First-principles data

formula	case	theory	remark	quadrupole coupling C_Q of ¹⁷O [MHz]
a-InGaZnO₄ (cooling rate 3 K/ps)	O atom (bonded to 2 In and 1 Zn; 3.79 Å from the defect) at an O vacancy holding one H (charge -1; as H on metal; the missing O was bonded to 2 Ga and 2 Zn; nearest metals Zn at 1.3 Å, Zn at 1.6 Å, Ga at 2.3 Å, In at 2.8 Å and Ga at 3.2 Å)	HSE06 on r²SCAN geometries	such values missed their lab check; a learned potential made the glass; it may ionize in a larger cell; metals trap two of the electrons, and in HSE06 such forms are almost never as stable as charge +1	5.04
non-crystalline In–Ga–Zn oxide with [In]:[Ga]:[Zn] = 3:1:2	O atom (bonded to 1 In, 1 Ga and 2 Zn; 3.13 Å from the defect) at an O vacancy holding one H (charge +1; as H on metal; the missing O was bonded to 2 In and 2 Zn; nearest metals Zn at 1.9 Å, In at 2.1 Å, In at 2.9 Å, Zn at 3.1 Å and Ga at 3.1 Å)	LAK on r²SCAN geometries	such values missed their lab check; a learned potential made the glass; the sign means little, as η is near 1	3.04